Computed values

the Al adatom on Al-terminated D513 Cu2Al3(0001) (bulk-truncated surface) was studied in DFT (PBEsol) (remark: not checked against measurements; another, rearranged cut of this plane is lower; this ideal face wouldn't be stable in equilibrium), where its effective energy of formation at 300 °C with respect to the bulk stoichiometric crystal equals 0.00 eV.
Within r2SCAN + a Boltzmann size-effect model, blue gold (AuIn$_2$) ((001) single crystal, in-plane transport perpendicular to [110], fully diffuse surface scattering (p = 0)) (remark: not checked against measurements; its bulk resistivity comes from a calculation that missed its lab check) is found to have a thin-film resistivity at 295 K and 5 nm thickness of 17.4 μΩ·cm, a thin-film resistivity at 295 K and 10 nm thickness of 13.0 μΩ·cm and a thin-film resistivity at 295 K and 20 nm thickness of 10.4 μΩ·cm.